Simulation summary

Formula  Symmetry  Case  Method  Remark  Result
A15 V₃Pd  Pm-3n  -  r²SCAN  doubtful: the cells may be in different spin or electronic states, so their differences needn't come from the stated change  average DOS within approximately ±0.4 eV of the Fermi level 1.271 states/eV per atom
In1 Pt1 Th1  P-62m  point defect Pt_Th×, 27-atom cell  HSE  -  average DOS within approximately ±0.4 eV of the Fermi level 0.442 states/eV per atom
In7As2Sb5  C2/m  Ge substituting for As, 1 in 6  GGA-PBEsol  doubtful: it relaxed to a cell whose proportions differ from the given one's by over 8%  average DOS within approximately ±0.4 eV of the Fermi level 0.532 states/eV per atom
Al22 Ga2 Hf9 Sc3  P1  close pair  r²SCAN  -  average DOS within approximately ±0.4 eV of the Fermi level 0.330 states/eV per atom
SrPtAgGa2  Cmme  -  r2SCAN+rVV10  -  average DOS within approximately ±0.4 eV of the Fermi level 0.496 states/eV per atom
MgInAl  I4mm  neutral Al-on-Mg antisite, 27-atom cell  HSE  -  average DOS within approximately ±0.4 eV of the Fermi level 0.406 states/eV per atom
Ga1 Ge1 Mn1  P4/nmm  point defect Sn_Ga, 1 in 8  r²SCAN  -  average DOS within approximately ±0.4 eV of the Fermi level 0.441 states/eV per atom; spin polarization near the Fermi level -26.73 %; maximum local spin moment 3.442 μ_B
Sc1 Te2 Y2  P4/mbm  point defect Ti_Y, 1 in 12  HSE  -  average DOS within approximately ±0.4 eV of the Fermi level 0.662 states/eV per atom